First-principles data

Within DFT-r2SCAN, orthorhombic ZnAl2GeN4 [Pmn21, orthorhombic] is found to have a bulk modulus of 199 GPa. Sr2ZrO4 [Pbca] was studied in DFT-r2SCAN, where its bulk modulus equals 125 GPa. tetragonal BaSiAt [I-4, tetragonal] was studied in DFT-r2SCAN, where its bulk modulus equals 14 GPa. Within r2SCAN+rVV10, tetragonal LiAlSiS4 [I-4, tetragonal] is found to have a bulk modulus of 38 GPa. Within DFT-PBEsol, orthorhombic Sr6Ge3N4 [Ccce, orthorhombic] is found to have a bulk modulus of 44 GPa. Within DFT-r2SCAN, cubic TaW3 [Fm-3m, cubic] is found to have a bulk modulus of 292 GPa. Within DFT-r2SCAN, rhombohedral Ba3LaLu2ScO9 [R3, rhombohedral] is found to have a bulk modulus of 111 GPa. Within DFT-r2SCAN, Cu3As [P63/mmc] is found to have a bulk modulus of 134 GPa.